First-principles data

r2SCAN shifted to the HSE06 gap run on triclinic Rb3RuF6 [P-1] finished: principal refractive index at 589 nm (39° from b) = 1.50, refractive index n at 5° from [100] (λ = 589 nm) = 1.50, refractive index at 589 nm at 50° to the c axis = 1.51
r2SCAN+rVV10 shifted to the HSE06 gap run on orthorhombic CsBBr3 [Pnnm] finished: RI at 589 nm (along a) = 1.81, refractive index for 589 nm light polarised parallel to the b-axis = 1.85, refractive index for 589 nm light polarised parallel to the c-axis = 1.88
r2SCAN+rVV10 shifted to the HSE06 gap run on C9H14ClN3O3 [P21] finished: refractive index n at 51° from [100] (λ = 589 nm) = 1.57, refractive index for 589 nm light polarised parallel to the b-axis = 1.77, refractive index at 589 nm at 36° to the c axis = 1.85
r2SCAN+U shifted to the HSE06 gap run on orthorhombic UOCl2 [Pbam] finished: RI at 589 nm (along a) = 1.98, refractive index for 589 nm light polarised parallel to the b-axis = 2.02, refractive index for 589 nm light polarised parallel to the c-axis = 2.04
r2SCAN shifted to the HSE06 gap run on trigonal Li2SnN2 [P-3m1] finished: n(E ⊥ c) at 589 nm = 2.46, refractive index for 589 nm light polarised parallel to the c-axis = 2.35
r2SCAN+rVV10 shifted to the HSE06 gap run on monoclinic C6H8N2O [P21/c] finished: refractive index for 589 nm light polarised parallel to the b-axis = 1.69, refractive index at 589 nm at 34° to the c axis = 1.71, refractive index n at 30° from [100] (λ = 589 nm) = 1.94
r2SCAN shifted to the HSE06 gap run on Li5SiP3 [Cc] finished: refractive index for 589 nm light polarised parallel to the c-axis = 2.70, refractive index for 589 nm light polarised parallel to the b-axis = 3.01, refractive index along a* (λ = 589 nm) = 3.14
r2SCAN shifted to the HSE06 gap run on tetragonal K2Sc2P2O [I4/mmm] finished: n(E ⊥ c) at 589 nm = 2.74, refractive index for 589 nm light polarised parallel to the c-axis = 3.77
r2SCAN+rVV10 shifted to the HSE06 gap run on triclinic C12H14Cu3N16O6 [P-1] finished: refractive index n at 53° from [100] (λ = 589 nm) = 1.59, principal refractive index at 589 nm (36° from b) = 1.84, refractive index at 589 nm at 17° to the c axis = 2.18
r2SCAN+U+rVV10 shifted to the HSE06 gap run on trigonal CsAgFe2Br8 [P-3] finished: n(E ⊥ c) at 589 nm = 2.28, refractive index for 589 nm light polarised parallel to the c-axis = 2.20
r2SCAN+rVV10 shifted to the HSE06 gap run on CsAg2PS4 [I222] finished: RI at 589 nm (along a) = 2.39, refractive index for 589 nm light polarised parallel to the b-axis = 2.35, refractive index for 589 nm light polarised parallel to the c-axis = 2.29
r2SCAN+rVV10 shifted to the HSE06 gap run on monoclinic C10H14N2O6 [C2] finished: refractive index at 589 nm at 37° to the c axis = 1.55, refractive index for 589 nm light polarised parallel to the b-axis = 1.72, refractive index n at 14° from [100] (λ = 589 nm) = 1.81
r2SCAN+rVV10 shifted to the HSE06 gap run on HgSn2I4 [R-3m] finished: n(E ⊥ c) at 589 nm = 3.00, refractive index for 589 nm light polarised parallel to the c-axis = 3.06
r2SCAN+rVV10 shifted to the HSE06 gap run on RbTlBiBr6 [P312] finished: n(E ⊥ c) at 589 nm = 2.29, refractive index for 589 nm light polarised parallel to the c-axis = 2.23
r2SCAN shifted to the HSE06 gap run on orthorhombic SrFeOSe [Pnma] finished: RI at 589 nm (along a) = 2.27, refractive index for 589 nm light polarised parallel to the b-axis = 2.45, refractive index for 589 nm light polarised parallel to the c-axis = 2.22
r2SCAN shifted to the HSE06 gap run on K3Ag2Zr4F23 [P21/c] finished: refractive index for 589 nm light polarised parallel to the b-axis = 1.56, refractive index at 589 nm at 38° to the c axis = 1.57, refractive index n at 31° from [100] (λ = 589 nm) = 1.64
r2SCAN+rVV10 shifted to the HSE06 gap run on tetragonal MgAl2Se4 [P-42m] finished: n(E ⊥ c) at 589 nm = 2.38, refractive index for 589 nm light polarised parallel to the c-axis = 2.36
r2SCAN+rVV10 shifted to the HSE06 gap run on orthorhombic CaGdCuTe3 [Cmcm] finished: RI at 589 nm (along a) = 3.43, refractive index for 589 nm light polarised parallel to the b-axis = 3.57, refractive index for 589 nm light polarised parallel to the c-axis = 3.59
r2SCAN shifted to the HSE06 gap run on K3CoRh2Se6 [C2/m] finished: refractive index n for 589 nm light polarised normal to (001) = 3.18, refractive index for 589 nm light polarised parallel to the b-axis = 4.50, RI at 589 nm (along a) = 4.51
r2SCAN+rVV10 shifted to the HSE06 gap run on rhombohedral Hg2SnBr2 [R-3m] finished: n(E ⊥ c) at 589 nm = 3.22, refractive index for 589 nm light polarised parallel to the c-axis = 3.41
r2SCAN+rVV10 shifted to the HSE06 gap run on triclinic C17H14O3S2 [P-1] finished: refractive index at 589 nm at 37° to the c axis = 1.71, principal refractive index at 589 nm (49° from b) = 2.07, refractive index n at 39° from [100] (λ = 589 nm) = 2.13
r2SCAN+U shifted to the HSE06 gap run on Ba3CoRu2O9 [P-3m1] finished: n(E ⊥ c) at 589 nm = 3.12, refractive index for 589 nm light polarised parallel to the c-axis = 3.17
r2SCAN+U+rVV10 shifted to the HSE06 gap run on monoclinic Mn(N2H5)Cl3·2H2O [P21/c] finished: refractive index n at 18° from [100] (λ = 589 nm) = 1.67, refractive index for 589 nm light polarised parallel to the b-axis = 1.68, refractive index at 589 nm at 44° to the c axis = 1.68
r2SCAN shifted to the HSE06 gap run on tetragonal BaSr2In2O6 [I4/mmm] finished: n(E ⊥ c) at 589 nm = 2.03, refractive index for 589 nm light polarised parallel to the c-axis = 1.98